DFT results

Task: estimate the r²SCAN result for TlSc3(BO3)4 in R32.
Answer: vibrational free energy F_vib at T = 50 K 96 meV atom⁻¹, vibrational free energy F_vib at T = 100 K 95 meV atom⁻¹, vibrational free energy F_vib at T = 200 K 88 meV atom⁻¹, vibrational free energy F_vib at T = 298 K 75 meV atom⁻¹, vibrational free energy F_vib at T = 600 K 4 meV atom⁻¹ and vibrational free energy F_vib at T = 1000 K -140 meV atom⁻¹

Q: What does r²SCAN give for MgBeSi2P4 in I-4?
A: The 298 K rms displacement ⟨u_c²⟩^(1/2) of phosphorus atoms is 0.080 Å and the root-mean-square displacement of phosphorus perpendicular to the c axis at 298 K is 0.080 Å.